| formula | space group | method | energy per atom referenced to the R-3c structure [meV/atom] |
|---|---|---|---|
| Lu2Se3 | C2/c | r²SCAN-L | -3.82 |